Calculated properties

compound; symmetry; theory; result
Fe3Hf2Ir; P63/mmc; DFT (r2SCAN); "DOS at EF with SOC 0.58 per eV per atom; spin-orbit-corrected cohesive energy E_coh 5.83 eV atom⁻¹"
GeHf6Sn2; P-62m; DFT (r2SCAN); DOS at EF with SOC 0.34 per eV per atom
2H-Te2V; -; r2SCAN+rVV10; DOS at EF with SOC 0.36 per eV per atom
Ag4AuBa2Ga3; P-4m2; DFT (r2SCAN); DOS at EF with SOC 0.56 per eV per atom